First-principles data

gas-phase reaction InH2Br → InH2 + Br by PBE0-D3(BJ) -> R(In-Br_LG) in the reactant, LG = leaving group 2.481 Å, total Wiberg-Mayer bond index to the leaving ligand 0.97, relaxed bond force constant k_relaxed for the bond that dissociates 168 N/m, atoms-in-molecules (AIM) charge on the leaving ligand in the reactant -0.57 e, electronic bond dissociation energy without fragment relaxation 383 kJ/mol